formula; symmetry; theory; result
hexagonal Al4SiC4; -; r²SCAN; "elastic tensor component C11 382 GPa; elastic tensor component C12 120 GPa; elastic tensor component C13 53.7 GPa; elastic tensor component C33 404 GPa; elastic tensor component C44 121 GPa"
CdZnSe2; R3m; r2SCAN+rVV10 and r2SCAN; "elastic tensor component C11 88.5 GPa; elastic tensor component C12 43.3 GPa; elastic tensor component C13 41.2 GPa; elastic tensor component C33 106 GPa; elastic tensor component C44 17.0 GPa; elastic tensor component C14 -7.6 GPa"